Simulation summary

Crystal  Symmetry  Functional  Remark  ΔE_mix vs. C2/m As2Te3 and C2/m P2Te3 [meV per atom]
AsPTe3  No. 8  mBEEF  doubtful: it includes the strain energy of another functional's geometry  8.014